First-principles data

[DFT (LDA)] YGaAl2N4 in P3m1, neutral N vacancy (next to 3 Al and 1 Ga), 32-atom cell, from the pure elements (remark: doubtful: it includes the strain energy of another functional's geometry): formation energy = 5.20 eV
[DFT-PBE] AgBiS(010) slab in No. 62, film thickness 8.8 Å: mean nearest-neighbour distance = 2.498 Å, slab thickness between the outermost nuclei = 7.090 Å, min. internuclear distance = 2.446 Å